Calculated properties

[ωB97M-V//ωB97X-D3(BJ)] gas-phase association complex of HfCl4 and Si(NH2)4 preceding formation of Hf(NHSi(NH2)3)Cl3 with loss of HCl, singlet; second reactant: a molecular model of an amino group; surface modeled: silicon nitride (remark: not checked against measurements): enthalpy at 298 K with respect to the infinitely separated reactants = -161.9 kJ/mol
[r2SCAN+rVV10] polar orthorhombic ZrO2 (space group Pca2_1) with 12.5% of the cations replaced by Lu and 12.5% by Nb, 0 GPa, Zr24Lu4Nb4O64 quasirandom supercell, single configuration (remark: not checked against measurements): bulk modulus (Voigt–Reuss–Hill average) = 193 GPa, shear modulus G (VRH) = 103 GPa
[LC-ωPBE-D3(BJ)/SMD//B3LYP-D4] HF2⁻-induced splitting of Si(OSiH3)(OH)2-OH (SiO2 model cluster) at its Si–O bond under aqueous conditions, extra explicit waters: 3, etchant: 1 M, mechanism: associative (remark: this method missed its lab check): overall free-energy barrier ΔG‡ (25 °C, largest climb from the reactants or any earlier minimum) = 52.7 kJ/mol, log10 of the pseudo-first-order Eyring rate constant per bond in s⁻¹ at 25 °C and 1 mol/L etchant = 3.6
[HSE06] substitutional chlorine impurity (Cl_O) in amorphous InGaZnO4 prepared by melt quenching at 270 K/ps, averaged over sites, Fermi level at E_C, chemical potentials from ½Cl2 and ½O2 (remark: a learned potential made the glass; not checked against measurements; some of its traps are shallow in r2SCAN, and may ionise in a larger cell): E_form, charge state -1 = 2.89 eV
[r2SCAN+rVV10] otherwise H-covered Si(001)-2×1, reaction SiH3CH3(g) → SiH3* + CH3* (dissociative adsorption; SiH3 goes to the Ge atom and CH3 to the Si atom) at neighbouring atoms of two dimers in one row (bare Si and bare Ge), 2.36 nm² cell: zero-point vibrational energy (ZPVE) correction to the barrier height, measured from the adsorbed state = -0.03 eV, ZPE correction to the apparent activation barrier, measured from the separated reactants = -0.01 eV, change in zero-point energy on adsorption, before reaction = 0.02 eV, zero-point correction to ΔE_rxn, from the separated reactants to the product = 0.03 eV
[RPBE//rev-vdW-DF2] CCHCHCCCO adsorbed on the Rh (211) facet (remark: the same calculation in rev-vdW-DF2 missed its lab check): reaction energy to form it from the gases CH4, H2O and H2 = 9.28 eV
[ωB97X-D3(BJ)] gaseous MoCl4(OMe)⁻, triplet, anion of: tetrachloro(methoxo)molybdenum: ∠(Cl–Mo–O)_max = 118 °
[B3LYP-D4/C-PCM] the aqueous cleavage of the Si-N bond of Si(NH2)2(OH)-N(SiH3)2 (a cluster model of silicon nitride) by H3PO4, 3 further explicit waters, etchant at 1 mol/L, associative path (remark: this method missed its lab check; probably overstates the barrier, as another protonated group would leave first; ωB97M-V's Si-N barriers are far below those from measured etch rates): free energy difference at 25 °C between the two points that fix the ωB97M-V barrier (upper minus lower) = 59.8 kJ/mol
[PBEsol on r2SCAN geometries] copper interstitial in methylated silica glass (SiCOH) with two methyls per three silicon atoms, defect charge +1, ensemble average over cells (remark: not checked against measurements; the glass is a bond-switching model): effective migration barrier over 10 Å, measured from the lowest site = 0.74 eV
[ωB97M-V//ωB97X-D3(BJ)] gas-phase SiH3⁺ formation via e⁻ + Ta(SiH3)F4 → TaF4 + SiH3⁺ + 2e⁻ (remark: not checked against measurements): thermochemical threshold at 0 K = 10.29 eV
[r2SCAN] monoclinic HfO2 in P2_1/c, #14, hydrogen–zirconium defect pair (H_i–Zr_Hf), charge state -1: mean QTAIM charge q(O) of 2 atoms 1.9 Å from the centre of the defect = -1.28 e, net Bader charge of one oxygen atom located 2.0 Å from the centre of the defect = -1.34 e, net Bader charge of one oxygen atom located 2.3 Å from the centre of the defect = -1.35 e, net Bader charge of one hafnium atom located 2.5 Å from the centre of the defect = 2.58 e, net Bader charge of one oxygen atom located 2.8 Å from the centre of the defect = -1.29 e, net Bader charge of one hafnium atom located 2.8 Å from the centre of the defect = 2.64 e
[scalar-relativistic LDA] Be + B system (two neutral atoms in free space), b = 0 trajectory on the lowest electronic state found, as a function of relative translational energy (remark: not checked against measurements): apsis of the collision at 1000 eV = 0.1443 Å, apsis of the collision at 3000 eV = 0.0666 Å
[a collision-limit estimate on PBE0-D3(BJ)] the gas-phase reaction AsCl2(NCO) → AsCl2 + NCO (remark: not checked against measurements): log10 of an upper bound on the high-pressure rate constant in s⁻¹ at 200 °C = -16.2, log10 of an upper bound on the high-pressure rate constant in s⁻¹ at 300 °C = -10.2, log10 of an upper bound on the high-pressure rate constant in s⁻¹ at 400 °C = -5.9
[DD-r2SCAN] 4H-SiC, yttrium on the silicon site (YSi), lowest-energy configuration for each charge state (remark: the spin is unsure; not checked against measurements): minimum principal component of the elastic dipole tensor, charge state +1, Fermi level at the valence band maximum (positive for expansion) = 13.6 eV, second-largest principal value of the elastic dipole tensor P_ij at q = +1 with the Fermi level at the valence band edge (positive sign for expansion) = 22.8 eV, largest eigenvalue of the defect force-dipole tensor at charge +1, with the Fermi level at the valence band edge (positive when the defect expands the lattice) = 23.6 eV
[r2SCAN+rVV10] bare tungsten(110), (cyclopentadienyl)tris(dimethylamido)hafnium adsorbed on a full inhibitor layer of 1,2,4-triazole (bound by triazole → C2H3N3*; 2.7 per nm²), slab cell with a surface area of 1.48 nm² (remark: not checked against measurements): adsorption energy of the intact molecule, negative when bound = -1.21 eV
[r2SCAN] a-InGaZnO (In:Ga:Zn = 4:2:3), In atom (neighbours O at 2.08, 2.11, 2.16, 2.18 and 2.23 Å; nearest metal In at 3.30 Å; 2.34 Å from the defect) at an O vacancy (charge +1; the missing O was bonded to 4 In; nearest metals In at 2.2 Å, In at 2.3 Å, In at 2.4 Å, In at 2.5 Å and In at 3.2 Å) (remark: not checked against measurements; a learned potential made the glass; it may ionize in a larger cell; this method's Ga and In couplings were 30 to 70% too small in two measured radicals; the isotropic part lacks core polarization; this form is never the stable one in HSE06): isotropic ¹¹⁵In HFCC = 452 MHz, principal ¹¹⁵In hyperfine coupling constant of least magnitude = 441 MHz, ¹¹⁵In hyperfine coupling tensor principal component (intermediate in magnitude) = 442 MHz, principal ¹¹⁵In hyperfine coupling constant of greatest magnitude = 473 MHz